| Formula | Space group | Method | Remark | Formation energy from the elements [eV per atom] |
|---|---|---|---|---|
| ZnAsS | Pmn21 | SevenNet-l3i5 (machine-learned potential) | - | -0.22 |
| Sr3ZnN2O | P4/mmm | vdW-DF2 | - | -1.66 |
| TiCoPtAl | I-4m2 | SCAN | doubtful: it includes the strain energy of another functional's geometry | -0.96 |
| Lu2Ge2O7 | C2/m | SevenNet-l3i5 (machine-learned potential) | - | -2.65 |
| Ta2NbCN2 | Pm | TM | doubtful: it includes the strain energy of another functional's geometry | -0.95 |
| ordered TiSe1.75S0.25 | Cm | rVV10 | - | -1.12 |
| Hf2VNbN4 | P3m1 | HSE06 | doubtful: it includes the strain energy of another functional's geometry | -1.36 |
| NbTiCN | P2/m | PBEsol | - | -1.20 |
| K2CdSnS4 | C2 | AM05 | - | -0.80 |
| ordered TiSnTe0.5S1.5Se2 | P1 | optB86b-vdW | doubtful: it includes the strain energy of another functional's geometry | -0.59 |
| TiRh2Ni | P4/mmm | HSE06 | - | -0.67 |
| Mg6HfO8 | Fm-3m | WC | doubtful: it includes the strain energy of another functional's geometry | -3.01 |
| ScRuNiIn | F-43m | HSE06 | - | -0.52 |
| MgSi5 | P-6m2 | PBEsol+D3 | - | 0.29 |
| K2LiIrBr6 | P-3m1 | PET-OMat-S (machine-learned potential) | - | -1.26 |
| In5N2PSb2 | Cm | r2SCAN | - | 0.02 |
| Zr5TiO6 | P-6 | MACE-MPA-0 (machine-learned potential) | - | -2.48 |
| ordered Mg0.5Cd0.5S | P-4m2 | LDA | - | -1.10 |
| ordered Sr0.5Ca0.5PbTe0.5Se1.5 | Pm | HSE06 | - | -1.32 |
| ordered Sr2SeBr0.5Cl1.5 | Cm | r2SCAN | - | -2.58 |
| KGaSSe | R3m | r2SCAN+D3(BJ) | - | -1.00 |
| Sc2N | P-3m1 | HSE06 | - | -1.33 |
| Mg2NBr | R-3m | r2SCAN | - | -1.22 |
| Zr2CSb | P63/mmc | HSE06 | - | -0.94 |
| Sc3CuO | Pm-3m | LDA | - | -1.47 |
| ordered Ta1.5Nb0.5Cr | P4/mmm | PBEsol | - | 0.01 |
| ordered NaSi0.5Ge0.5H3 | Pm | MACE-MPA-0+D3(BJ) (machine-learned potential) | - | -0.13 |
| CdSiF6 | Fm-3m | r2SCAN+D4 | - | -3.07 |
| Ti2MoAl2 | Amm2 | AM05 | doubtful: it includes the strain energy of another functional's geometry | -0.24 |
| Sc2SnO5 | Cmc21 | r2SCAN+rVV10 | - | -3.04 |
| Ba2TiTaO6 | Fm-3m | mBEEF | - | -3.28 |
| Nb3IrRu2 | P4/mmm | PET-OMat-S (machine-learned potential) | - | -0.25 |